First-principles data

r2SCAN+rVV10 predicts that Bi<sub>4</sub>RhLa<sub>2</sub> in P-4m2 has a mean net atomic charge of La from Bader analysis of 1.50 e, a mean net atomic charge of Rh from Bader analysis of -0.90 e and a mean net atomic charge of Bi from Bader analysis of -0.52 e.

DFT-r2SCAN predicts that SnMg<sub>2</sub>S<sub>4</sub> in P4<sub>1</sub>22 has a mean net atomic charge of Mg from Bader analysis of 1.69 e, a mean net atomic charge of Sn from Bader analysis of 1.75 e and a mean net atomic charge of S from Bader analysis of -1.28 e.

r2SCAN+rVV10 gives C16H20N2O8 in P-1 a mean net atomic charge of C from Bader analysis of 0.35 e, a mean net atomic charge of H from Bader analysis of 0.30 e, a mean net atomic charge of O from Bader analysis of -1.21 e and a mean net atomic charge of N from Bader analysis of -0.87 e.

DFT-r2SCAN predicts that Co<sub>4</sub>Ti<sub>2</sub>Zr<sub>3</sub> in C2/m has a mean net atomic charge of Zr from Bader analysis of 1.35 e, a mean net atomic charge of Ti from Bader analysis of 1.08 e and a mean net atomic charge of Co from Bader analysis of -1.55 e.

r2SCAN+rVV10 predicts that Sr6CuSb2 in P-62m has a mean net atomic charge of Sr from Bader analysis of 1.20 e, a mean net atomic charge of Cu from Bader analysis of -2.81 e and a mean net atomic charge of Sb from Bader analysis of -2.19 e.

DFT-r2SCAN predicts that cryolite-type sodium aluminum hexahydride has a mean net atomic charge of Na from Bader analysis of 0.85 e, a mean net atomic charge of Al from Bader analysis of 2.36 e and a mean net atomic charge of H from Bader analysis of -0.82 e.

DFT-r2SCAN predicts that Chevrel-phase Mo<sub>3</sub>CuS<sub>4</sub> in P-1 has a mean net atomic charge of Cu from Bader analysis of 0.59 e, a mean net atomic charge of Mo from Bader analysis of 1.00 e and a mean net atomic charge of S from Bader analysis of -0.90 e.

DFT-r2SCAN predicts that IrTc in P-6m2 has a mean net atomic charge of Tc from Bader analysis of 0.40 e and a mean net atomic charge of Ir from Bader analysis of -0.40 e.

DFT-r2SCAN predicts that Ni<sub>7</sub>HfP<sub>2</sub> in I4/mmm has a mean net atomic charge of Hf from Bader analysis of 1.62 e, a mean net atomic charge of Ni from Bader analysis of -0.12 e and a mean net atomic charge of P from Bader analysis of -0.39 e.

DFT-r2SCAN gives Ir<sub>3</sub>Ni<sub>2</sub>Sr in P6/mmm a mean net atomic charge of Sr from Bader analysis of 1.40 e, a mean net atomic charge of Ni from Bader analysis of 0.11 e and a mean net atomic charge of Ir from Bader analysis of -0.54 e.

r2SCAN+rVV10 predicts that PuKTeCl<sub>2</sub> in Cmcm has a mean net atomic charge of K from Bader analysis of 0.86 e, a mean net atomic charge of Pu from Bader analysis of 1.77 e, a mean net atomic charge of Te from Bader analysis of -1.11 e and a mean net atomic charge of Cl from Bader analysis of -0.76 e.

r2SCAN+rVV10 predicts that C<sub>21</sub>H<sub>36</sub>O<sub>8</sub> in P1 has a mean net atomic charge of C from Bader analysis of 0.32 e, a mean net atomic charge of H from Bader analysis of 0.08 e and a mean net atomic charge of O from Bader analysis of -1.21 e.

DFT-r2SCAN predicts that In6Ga in C2/m has a mean net atomic charge of In from Bader analysis of 0.03 e and a mean net atomic charge of Ga from Bader analysis of -0.18 e.

DFT-r2SCAN gives Pd<sub>9</sub>Hf<sub>2</sub>Ca in P4/mmm a mean net atomic charge of Ca from Bader analysis of 1.32 e, a mean net atomic charge of Hf from Bader analysis of 1.85 e and a mean net atomic charge of Pd from Bader analysis of -0.56 e.

r2SCAN+rVV10 predicts that BiFeYLa<sub>2</sub> in P4/mmm has a mean net atomic charge of La from Bader analysis of 0.85 e, a mean net atomic charge of Y from Bader analysis of 1.50 e, a mean net atomic charge of Fe from Bader analysis of -1.44 e and a mean net atomic charge of Bi from Bader analysis of -1.76 e.

DFT-r2SCAN predicts that CuSnVS4 in Imma has a mean net atomic charge of Cu from Bader analysis of 0.61 e, a mean net atomic charge of Sn from Bader analysis of 1.65 e, a mean net atomic charge of V from Bader analysis of 1.54 e and a mean net atomic charge of S from Bader analysis of -0.95 e.

r2SCAN+rVV10 gives SnTiSe<sub>4</sub> in P2/m a mean net atomic charge of Ti from Bader analysis of 1.75 e, a mean net atomic charge of Sn from Bader analysis of 1.35 e and a mean net atomic charge of Se from Bader analysis of -0.78 e.

DFT-r2SCAN predicts that CePd6Bi in P4/mmm has a mean net atomic charge of Ce from Bader analysis of 1.51 e, a mean net atomic charge of Pd from Bader analysis of -0.34 e and a mean net atomic charge of Bi from Bader analysis of 0.56 e.

r2SCAN+U+rVV10 gives Cr<sub>3</sub>SeI<sub>4</sub>Cl<sub>3</sub> in P3m1 a mean net atomic charge of Cr from Bader analysis of 1.37 e, a mean net atomic charge of Se from Bader analysis of -0.66 e, a mean net atomic charge of I from Bader analysis of -0.40 e and a mean net atomic charge of Cl from Bader analysis of -0.62 e.

DFT-r2SCAN predicts that La<sub>4</sub>NSeS<sub>2</sub> in P2/m has a mean net atomic charge of La from Bader analysis of 1.59 e, a mean net atomic charge of N from Bader analysis of -1.89 e, a mean net atomic charge of Se from Bader analysis of -1.44 e and a mean net atomic charge of S from Bader analysis of -1.52 e.

DFT-r2SCAN gives Sn<sub>3</sub>Y<sub>10</sub>As<sub>3</sub> in P-62m a mean net atomic charge of Y from Bader analysis of 1.36 e, a mean net atomic charge of Sn from Bader analysis of -2.29 e and a mean net atomic charge of As from Bader analysis of -2.08 e.

DFT-r2SCAN gives Pd<sub>2</sub>Sr<sub>2</sub>Ge in Fdd2 a mean net atomic charge of Sr from Bader analysis of 1.33 e, a mean net atomic charge of Pd from Bader analysis of -1.00 e and a mean net atomic charge of Ge from Bader analysis of -0.66 e.

DFT-r2SCAN gives KBCF<sub>6</sub> in P2<sub>1</sub>/c a mean net atomic charge of K from Bader analysis of 0.93 e, a mean net atomic charge of B from Bader analysis of 2.42 e, a mean net atomic charge of C from Bader analysis of 1.27 e and a mean net atomic charge of F from Bader analysis of -0.77 e.

DFT-r2SCAN gives NiScY<sub>2</sub> in Pnma a mean net atomic charge of Ni from Bader analysis of -2.81 e.